{"formula": "Cu", "sg": "No. 225", "case": "gold impurity atom on the (100) facet, surface: vicinal (9 1̄ 1) (no reconstruction), step-edge direction: [011], terrace width: 11.4 Å, coverage: 1 Au per 7.6 Å of step, Au site: terrace adatom", "xc": "PBEsol", "remark": "converged only to about 0.04 eV", "change in the work function from the clean surface's [eV]": -0.02}
{"formula": "Al", "sg": "Fm-3m", "case": "adsorbed atomic H on the (111) surface, unreconstructed, with the B step (close-packed, with a triangular microfacet), on the vicinal (332) surface with terraces 13.1 Å wide, one H per 8.5 Å of step, with H at the step, bonded to 1 Al of the step's edge", "xc": "PBEsol", "remark": "converged only to about 0.04 eV", "change in the work function from the clean surface's [eV]": 0.16}